Calculations on VTiNbS<sub>6</sub> in Cm (-2.25% axial strain in the [010] direction) with rev-vdW-DF2 yield a cell volume per atom of 18 A^3/atom.

With HSE06, we obtain for AgTl<sub>5</sub> in P4/mmm a theoretical VBM–CBM gap of 0.0 eV.

Calculations on Lu<sub>2</sub>Cu<sub>2</sub>SrPbS<sub>6</sub> in Amm2 (+0.75% axial strain in the [100] direction) with PBEsol yield a m<sub>h</sub>* (harmonic average over directions) of 1.170 m₀, an energy difference ΔE with respect to the unstrained lattice of 0.379 meV atom⁻¹ and a uniaxial stress (tension positive) of 0.797 GPa.

Calculations on CsRbCdFeH<sub>6</sub> in P3m1 with HSE06 yield a formation enthalpy of -0.1 eV atom⁻¹.

With MS0, we obtain for Ba<sub>2</sub>CdIn<sub>7</sub> in P-4m2 (remark: doubtful) an average DOS within approximately ±0.2 eV of the Fermi level of 0.334 states/eV per atom.

With HSE06, we obtain for Au<sub>7</sub>Li in I4/mmm a bulk modulus of 129 GPa.

Calculations on NaBiS<sub>2</sub> in R3m (ordered R3m structure with 40% unlike-atom pairs) with HSE06 yield a cell volume per atom of 24 A^3/atom.

Calculations on ZrMo<sub>2</sub>S<sub>8</sub> in P-3m1 with r²SCAN+D3(BJ) yield a formation enthalpy of -0.7 eV atom⁻¹.